* K2AgAuS2 (C2/m): LAK calculated lowest direct bandgap 2.838 eV
* InAl3P3As (Cm, no. 8), (010) surface, 7.9 Å film: N12-SX electron affinity (EA) 3.88 eV